[r2SCAN+rVV10 with HSE06 band edges] orthorhombic AuK2P in Cmcm, sulfur substitutional on phosphorus, optimal growth conditions for forming the defect: ΔHf (EF = E_VBM + Eg/2) = 0.84 eV